Calculations on Gd2MoO6 (C2/c, No. 15) with r²SCAN, with HSE06's ε∞ yield a highest Γ-point phonon frequency including LO–TO splitting of 882 cm⁻¹.
Calculations on Li2MnSiS4 (I-4) with r²SCAN, with HSE06's ε∞ yield a highest Γ-point phonon frequency including LO–TO splitting of 550 cm⁻¹.
Calculations on Cs2Fe2ZrMo6O24 (P-1, No. 2) with r²SCAN+U, with HSE06's ε∞ yield a highest Γ-point phonon frequency including LO–TO splitting of 986 cm⁻¹ and a maximum refractive index n over all polarization directions of 1.84.
With r²SCAN+U, with PBEsol+U's ε∞, we obtain for Pr2CuFeO6 (P21/c, No. 14) a highest Γ-point phonon frequency including LO–TO splitting of 604 cm⁻¹ and a zero-frequency birefringence of 0.251.
Calculations on FeV2O6 (C2/m, No. 12) with r²SCAN+U, with HSE06's ε∞ yield a highest Γ-point phonon frequency including LO–TO splitting of 983 cm⁻¹ and a maximum refractive index n over all polarization directions of 2.31.
Calculations on Gd3ScO6 (Cmc21, No. 36) with r²SCAN+rVV10, with HSE06's ε∞ yield a highest Γ-point phonon frequency including LO–TO splitting of 688 cm⁻¹.
Calculations on CaLaFeSnO6 (Pc, No. 7) with r²SCAN+U, with HSE06's ε∞ yield a highest Γ-point phonon frequency including LO–TO splitting of 693 cm⁻¹.
Calculations on Ca2V3O8 (C2/m, No. 12) with r²SCAN+U, with HSE06's ε∞ yield a highest Γ-point phonon frequency including LO–TO splitting of 849 cm⁻¹ and a maximum refractive index n over all polarization directions of 2.23.